DFT results

Within PBE+D3(BJ), a V_Ta⁰ center in hexagonal TaWS₄ in P-6m2, No. 187 (24-atom supercell, elemental reference states) is found to have a formation energy of 5.57 eV. Within HSE06@PBE, the (010) face of orthorhombic HfGeO₄ (hafnium germanate) in Cmmm, No. 65 (film thickness 6.7 Å) is found to have an electron affinity of 5.14 eV. The (11-20) surface of MgHgS2 in R3m (4.1 Å film) was studied in HSE06@PBE, where its computed band gap equals 3.65 eV. tetragonal Bi₂O₂Se (bismuth oxyselenide) in I4/mmm, No. 139 was studied in HSE06@PBE, where its computed band gap equals 1.20 eV. Within DFT-PBE, the (100) face of orthorhombic TiSi (titanium monosilicide) in Cmmm, No. 65 (film thickness 16.3 Å) is found to have a computed band gap of 0.00 eV. Measurements on bulk TiSi (Pnma) find a band gap of 0 eV (metallic, no gap). The (110) face of β-nickel monoaluminide (film thickness 12.1 Å) was studied in DFT-PBEsol, where its surface energy equals 1.80 J/m2. Within WC, a Bᵢ⁰ center in rhombohedral AgSnSe₂ (silver tin diselenide) in R-3m, No. 166 (28-atom supercell, elemental reference states) (remark: doubtful: it includes the strain energy of another functional's geometry) is found to have a formation energy of 1.82 eV. A 2D slab of BiMoN₃ was studied in DFT-PBE, where its lattice constant a equals 3.996 Å and its height between the outermost atoms equals 3.489 Å. rhombohedral InAlO₃ in R3c, No. 161 was studied in PBEsol+D3 (remark: doubtful: it includes the strain energy of another functional's geometry), where its formation energy equals -2.43 eV/atom. Within DFT (r2SCAN), rhombohedral CdMg₄SeTe₄ in R-3m, No. 166 is found to have a density of states within about 0.4 eV of the Fermi level of 0.052 states/eV per atom. Within DFT-PBE, the (11-20) face of trigonal Pb₃SeTe₂ in P-3m1, No. 164 (film thickness 6.8 Å) is found to have a mean distance to the nearest neighbour of 3.096 Å, a distance between the film's outermost nuclei of 4.587 Å and a shortest distance between two atoms of 2.975 Å. Within DFT (LDA), the (0001) face of trigonal TiW₂ in P-3m1, No. 164 (film thickness 13.7 Å) is found to have a density of states within about 0.2 eV of the Fermi level of 0.967 states/eV per atom. Within DFT-PBEsol, the (001) face of monoclinic ScAlO₃ (scandium aluminate) in C2/m, No. 12 (film thickness 5.8 Å) is found to have an ionization energy of 6.58 eV. Within PBE+D3(BJ), a 2D slab of rhombohedral SbAsI₆ in R3, No. 146 (2-layer-thick film) is found to have an ionization energy of 5.95 eV. A neutral C vacancy (site 4 of 5) in SnSi4C5 in P3m1 (30-atom cell) was studied in PW91 (remark: doubtful), where its net spin moment of the cell equals 0.126 μB and its largest spin moment on one atom equals 0.034 μB. Within HSE06@PBE, In3AlO6 in R3 is found to have a computed widest gap near the Fermi level of 3.110 eV and a computed gap between filled and empty levels of 3.110 eV. A V_Te⁰ center (next to 3 Ta) in trigonal TiTaTe₄ in P-3m1, No. 164 (24-atom supercell, elemental reference states) was studied in PET-OMAD-S (machine-learned potential) (remark: doubtful: it includes the strain energy of another functional's geometry), where its formation energy equals 2.58 eV. A V_Si⁰ center (next to 6 Hf and 2 Si) in ZrSi2-type hafnium disilicide (30-site supercell, μ_Si at the Si-rich limit) was studied in PET-OMat-S (machine-learned potential), where its formation energy equals 0.85 eV. Within PBE+D3(BJ), a 2D slab of monoclinic TiSbSe₂Te₂ in Pm, No. 6 (2-layer-thick film) (remark: doubtful) is found to have a work function of 5.17 eV. Within DFT-PBE, a V_In⁰ center (site 2 of 2) in bixbyite indium(III) oxide in Ia-3, No. 206 (40-atom supercell) is found to have a mean outward shift of the defect site's first shell of neighbours of 0.210 Å and a largest shift of a host atom of 0.223 Å. Within DFT-PBE, the (11-20) face of rhombohedral CdScInO₄ in R3m, No. 160 (film thickness 3.5 Å) is found to have an ionization energy of 6.00 eV. The (111) face of γ′-trinickel aluminide in Pm-3m, No. 221 (film thickness 8.1 Å) was studied in DFT-PBEsol, where its density of states within about 0.2 eV of the Fermi level equals 1.005 states/eV per atom, its spin polarisation near the Fermi level equals -37.77 % and its largest spin moment on one atom equals 0.290 μB. Within r2SCAN+D3(BJ), trigonal In₃NPAs in P3m1, No. 156 (remark: doubtful: it includes the strain energy of another functional's geometry) is found to have a formation energy of -0.11 eV/atom. Within optB86b-vdW, S substituting for P (next to 3 Al and 1 In) in CuPt-ordered InAlP2 in R3m (1 in 14) (remark: doubtful: it includes the strain energy of another functional's geometry) is found to have a substitution energy of 0.27 eV.